Computed values

DFT-r2SCAN predicts that trigonal CsAgPtF6 (P312, No. 149) (on the lattice of RbAgPtF6) has a ⟨d_NN⟩ of 2.099 Å and an average distance from the Cs site to its 6 nearest neighbors of 2.821 Å.
DFT-PBEsol gives RhNiAl2 (Fm-3m) an electronic density of states near the Fermi level (within about 0.2 eV) of 0.604 states/eV per atom and a Fermi velocity averaged over the Fermi surface of 4.955 10⁵ m/s.
DFT-PBEsol gives Ti4FeAu3 (P4/mmm) (+0.75% biaxial strain in the (110) plane) a mean atomic volume of 15.4 Å³/atom.
PBEsol+DMFT predicts that tetragonal CaWMnP2 (I-4m2, No. 119) (-1% uniaxial strain along [100]) has a largest persistent d-electron local moment in the paramagnet of 2.209 Bohr magnetons and a largest equal-time local magnetic moment of any d shell of 2.704 Bohr magnetons.
DFT-PBEsol predicts that tetragonal Zr4Co3NiSi4 (I-42m, No. 121) has a length of lattice vector a of 5.757 Å, a c of 11.51 Å, a mass density of 6.205 g/cm^3, a ⟨d_NN⟩ of 2.484 Å, a minimum distance from Co to its nearest neighbors of 2.478 Å and a distance from cobalt to the furthest atom in its first coordination sphere of 2.495 Å.
DFT-PBEsol gives tetragonal Y2Au5P2 (P4/mmm, No. 123) an E_f of -0.54 eV atom⁻¹.
DFT-PBEsol gives monoclinic Ca2Pd6Ga (C2/m, No. 12) (+2% uniaxial strain along [100]) an electronic density of states near the Fermi level (within about 0.2 eV) of 0.366 states/eV per atom, a ΔE vs. the undeformed cell of 2.294 meV atom⁻¹ and an axial stress under uniaxial loading (tensile positive) of 2.079 GPa.
SCAN predicts that CsCl-type VRu (+2.4% uniaxial strain along [111], other dimensions held) has a calculated VBM–CBM gap of 0.00 eV. When unstrained VRu (CsCl type, Pm-3m) is measured, the band gap is 0 eV (a metal, no gap).
DFT-r2SCAN gives rhombohedral NaAlAg2Cl6 (R3, No. 146) (at 6 GPa) (remark: doubtful) a mean atomic volume of 19.5 Å³/atom.
BEEF-vdW gives Sc2NiB4 (Ibam) (remark: doubtful: it includes the strain energy of another functional's geometry) an E_f of -0.01 eV atom⁻¹.
MGGAC gives NaIBr6 (P-1) a calculated minimum vertical band gap of 2.134 eV.
DFT-HSE06 gives Li5MnPt6 (Immm) (on the lattice of Mg5MnPt6) a net spin moment of 0.39 μB/atom.
DFT-PBEsol predicts that monoclinic CaTiP2O8 (C2/m, No. 12) has an E_f of -2.78 eV atom⁻¹.
optB86b-vdW gives tetragonal ordered Sn0.5Ge0.5As (I-42d, No. 122) an electronic density of states near the Fermi level (within about 0.2 eV) of 0.309 states/eV per atom.
WC predicts that cubic ScTaMoIr (F-43m, No. 216) has an electronic density of states near the Fermi level (within about 0.2 eV) of 0.955 states/eV per atom and a Fermi velocity averaged over the Fermi surface of 3.317 10⁵ m/s.
r²SCANh gives orthorhombic FeTeMoO6 (P2_12_12, No. 18) (remark: not the ground state) a calculated VBM–CBM gap of 1.34 eV.
BLYP predicts that cubic SrNbS3 (Pm-3m, No. 221) has an electronic density of states near the Fermi level (within about 0.2 eV) of 0.319 states/eV per atom.
LAK predicts that orthorhombic Ge2H6O2S (Cmcm, No. 63) has a hole effective mass (harmonic mean over directions) of 1.463 m0.
DFT-HSE06 predicts that orthorhombic Ga4In4P5As3 (Pmm2, No. 25) has a calculated minimum vertical band gap of 1.289 eV.
DFT-PBEsol gives orthorhombic PdPtTe4 (Pca2_1, No. 29) a mean atomic volume of 23.7 Å³/atom.
DFT-PBEsol predicts that monoclinic Sc4ZrS (C2/c, No. 15) (at 1 GPa) has a calculated VBM–CBM gap of 0.00 eV.
DFT-r2SCAN predicts that Rb3AsS4 (I-43m) has a mean atomic volume of 31.9 Å³/atom.
DFT (LDA) predicts that cubic Li6PO5I (F-43m, No. 216) has an elastic stiffness coefficient c44 of 42.34 GPa, a ν_H of 0.254, a polycrystalline longitudinal elastic wave velocity v_l of 6.059 km s⁻¹, a speed of sound (shear waves, polycrystal) of 3.479 km s⁻¹ and a Debye characteristic temperature from elastic data of 520.4 K.
DFT-PBEsol gives rhombohedral CuPdSn6 (R-3, No. 148) (on the lattice of CuAuSn6) a bulk modulus of 60 GPa.